rhombohedral Fe2Co5Pt in R3m, No. 160 by PET-OMat-S (machine-learned potential) => bulk modulus K 184 GPa
rhombohedral Sn2Te3 in R-3m, No. 166, nanosheet, 1 monolayer by hybrid DFT (HSE06) (remark: doubtful: it includes the strain energy of another functional's geometry) => formation energy from the elements -0.19 eV/atom